First-principles data

formula	system	functional	remark	ν̃_harm [1/cm]
α-cristobalite SiO2(101) with 4.9 single silanols per nm²	band of the O-H stretch of weakly hydrogen-bonded OH bonded to Ga and Si (one mode per cell) at the reacting site before the step Ga-O-H* + HfCl4 → Ga-O-HfCl3* + HCl (earlier: GaMe3 binds at O-H and loses Me as CH4, then H2O replaces the grafted group's Me with OH, releasing CH4 (twice)), 1.6 nm² cell	GGA-PBEsol	such values missed their lab check in r2SCAN+rVV10; another conformer than in r2SCAN+rVV10	3160